Within PET-MAD-S 1.6 (machine-learned potential), ZrTa2Au (space group Ama2) is found to have a Voigt–Reuss–Hill shear modulus of 53.46 GPa, a Hill-averaged Young's modulus of 142.9 GPa, a highest Gamma-point phonon wavenumber of the calculated cell of 248.9 1/cm and a Zr3Au–Ta3Au mixing energy (Pm-3n endmembers as reference) of 20.71 meV per atom.